Simulation summary

According to r2SCAN with semicore states, a Zn atom (bonded to 4 O at 1.99 to 2.10 Å) in amorphous In-Zn-O with In:Zn = 1:2 (quenched sample no. 4, free of defects) (remark: such values missed their lab check; a learned potential made the glass) has a quadrupole coupling C_Q of ⁶⁷Zn of 22.1 MHz.
At the r2SCAN with semicore states level, a Zn atom (bonded to 3 O at 1.83 to 1.94 Å) in amorphous In-Ga-Zn oxide (In:Ga:Zn = 2:3:1) (defect-free, quenched sample 6) (remark: such values missed their lab check; a learned potential made the glass) shows a quadrupole coupling C_Q of ⁶⁷Zn of 59.1 MHz.